DFT results

* Ag3 Al4 Ni1 (P4/mmm, no. 123): DFT (r2SCAN) volume per atom 15.1 Å^3/atom
* As1 In2 S6 Sb1 (Pmn2₁, no. 31): PET-OMAD-S (machine-learned potential) E_form -0.40 eV per atom
* Ba1 Lu4 O8 Pb1 (Amm2, no. 38), (001) plane strained biaxially by +3%, remaining dimensions unchanged: DD-PBE0+SOC theoretical Eg^dir 4.385 eV
* Sc6Ag4AlIn (I4/mmm): r2SCAN+rVV10 D(E) averaged from about 0.4 eV below to about 0.4 eV above EF 0.730 states/eV per atom
* Ge2 Mg1 Sr1 Zn2 (P3̄m1, no. 164), (0001) plane strained biaxially by -2.4%, remaining dimensions unchanged: hybrid DFT (HSE06) minimum optical phonon frequency ω_min at the Γ point (imaginary modes negative) 55.94 cm⁻¹
* Ag1 Sc1 Se2 (I4̄2d, no. 122): HISS volume per atom 27.8 Å^3/atom
* Au1 Pd2 Zn1 (I4/mmm, no. 139): PET-OMAD-S (machine-learned potential) volume per atom 14.8 Å^3/atom
* Ge1 Sc2 Te4 (C2/m, no. 12): DFT (PBEsol) volume per atom 28.6 Å^3/atom